Simulation summary

r2SCAN+rVV10 run on C10H6Cl3NO2S (#2) finished: electron DOS mass mde = 8.0 m₀, effective density of states in the conduction band at 300 K = 5.7e+20 per cm³, splitting between the lowest and second-lowest conduction bands = 0.13 eV, mh* = 8.0 m₀, valence-band density-of-states effective mass = 7.2 m₀, valence band effective density of states Nv at 300 K = 4.8e+20 per cm³